Calculated properties

orthorhombic tritantalum pentanitride, +0.8% (001) biaxial strain / DFT (PBE) / electron effective mass: 0.43 electron masses